First-principles data

Calculations on fluorite PaO2 with r²SCAN yield a crystal density of 10.87 g/cm3, an E_hull (compound itself excluded from the hull) of -100 meV/atom, a cohesive energy Ec of 7.85 eV atom⁻¹ and a D(EF) of 0.65 per eV per atom. When PaO2 (Fm-3m) is measured, the density is 10.472 g/cm³ (fcc).
With r²SCAN, we obtain for trigonal K2Sn2Si2O7 (P-3m1, No. 164) a crystal density of 3.95 g/cm3, an E_hull (compound itself excluded from the hull) of -49 meV/atom and a cohesive energy Ec of 5.28 eV atom⁻¹.
With r2SCAN+rVV10, we obtain for monoclinic LiSr2ReN4 (P2_1/m, No. 11) a crystal density of 6.00 g/cm3, an E_hull (compound itself excluded from the hull) of -163 meV/atom and a cohesive energy Ec of 5.15 eV atom⁻¹.
Calculations on tetragonal Y4SiBi2Br (I4/mmm, No. 139) with r²SCAN yield a crystal density of 6.31 g/cm3, an E_hull (compound itself excluded from the hull) of 70 meV/atom and a D(EF) of 0.32 per eV per atom.
Calculations on SnCl3 (P312) with r2SCAN+rVV10 yield a crystal density of 3.46 g/cm3, an E_hull (compound itself excluded from the hull) of 21 meV/atom and a cohesive energy Ec of 3.03 eV atom⁻¹.
Calculations on monoclinic CuBr2Cl5 (P2_1/m, No. 11) with r2SCAN+rVV10 yield a crystal density of 3.04 g/cm3 and a cohesive energy Ec of 2.02 eV atom⁻¹.
With r2SCAN+rVV10, we obtain for tetragonal BaPt2P2 (P4/mmm, No. 123) a crystal density of 9.67 g/cm3, an E_hull (compound itself excluded from the hull) of 176 meV/atom, a cohesive energy Ec of 5.17 eV atom⁻¹ and a D(EF) of 0.65 per eV per atom.
Calculations on HgWO4 (C2/c) with r2SCAN+rVV10 yield a crystal density of 9.31 g/cm3, an E_hull (compound itself excluded from the hull) of -35 meV/atom and a cohesive energy Ec of 5.16 eV atom⁻¹. Experimentally, HgWO4 (C2/c) has a density of 9.212 g/cm³ (monoclinic).
Calculations on cubic MoNiZn (F-43m, No. 216) with r²SCAN yield a crystal density of 8.41 g/cm3, an E_hull (compound itself excluded from the hull) of 363 meV/atom, a cohesive energy Ec of 3.72 eV atom⁻¹ and a D(EF) of 0.06 per eV per atom.
With r²SCAN, we obtain for TiP (P63/mmc) a crystal density of 4.23 g/cm3, an E_hull (compound itself excluded from the hull) of -177 meV/atom, a cohesive energy Ec of 5.35 eV atom⁻¹ and a D(EF) of 0.39 per eV per atom. Measurements on TiP (P63/mmc) find a density of 4.08 g/cm³ (hexagonal, 298 K).
With r²SCAN, we obtain for triclinic MgBeIn2Te5 (P1, No. 1) a crystal density of 5.04 g/cm3, an E_hull (compound itself excluded from the hull) of 28 meV/atom and a cohesive energy Ec of 2.98 eV atom⁻¹.
With r2SCAN+D4, we obtain for rhombohedral NbAs7O13 (R3m, No. 160) a crystal density of 4.10 g/cm3.